MgCdZn2S4 in R3m, no. 160
functional: DFT-PBEsol
electron effective mass: 0.17 m0

Al5N2PAs2 in R3m, at 4 GPa
functional: DFT-r2SCAN
remark: without LO-TO splitting
top zone-centre optical mode: 741 cm⁻¹

In6As5N in P31m, no. 157, -0.5% biaxial strain in the (10-10) plane
functional: DFT-r2SCAN
E_strain: 0.434 meV atom⁻¹
mean in-plane normal stress in the tension-positive convention: -0.572 GPa

BaSeBr in Immm, no. 71, -3% uniaxial strain along [010]
functional: DFT-HSE06
computed electronic band gap: 2.45 eV

BaMgAu2Zn in I-4m2, no. 119
functional: r2SCAN-L
E_form: -0.58 eV per atom

TiFeNiSi2 in I-4m2
functional: DFT-HSE06
lowest q = 0 optical phonon frequency ν_opt (minus sign if imaginary): 160.4 cm⁻¹

In3PAsN in Imm2
functional: PET-MAD-S 1.6 (machine-learned potential)
K0: 79 GPa

KAg2BiCl6 in R-3, no. 148
functional: DFT-PBEsol
volume: 30.1 Å³/atom

Ba2ZnCdSn2 in C2/m, no. 12
functional: HISS
volume: 33.1 Å³/atom

Co2PtGa3 in P4/mmm, no. 123
functional: WC
average DOS within approximately ±0.4 eV of the Fermi level: 0.422 states/eV per atom

MgSc3N in Pm-3m
functional: DFT-PBEsol
E_form: -0.87 eV per atom

TlGa3O4Cl4 in Fmm2, no. 42
functional: HSE06+D3(BJ)
remark: doubtful
direction-averaged hole mass mh (harmonic mean): 1.998 m0